According to revPBE, ScInN2 in P4/mmm (remark: doubtful) has a hole effective mass (harmonic mean over directions) of 0.529 m0.
According to PBE, Mn$_{9}$PtFe$_{2}$ in P4/mmm, #123 (under uniaxial strain of +3% in the [100] direction) has a mean density of states in a window of roughly ±0.4 eV centred on E$_{F}$ of 1.436 states/eV per atom.
According to r2SCAN+rVV10, AlGaInN$_{3}$ in Cm, #8 (+2.4% (010) biaxial strain) has a calculated electronic band gap of 1.2 eV.
At the PBE level, Sn$_{2}$GeSi in P$\bar{4}$m2, #115 (under uniaxial strain of +1% in the [110] direction) shows a cell volume per atom of 29 Å^3/atom.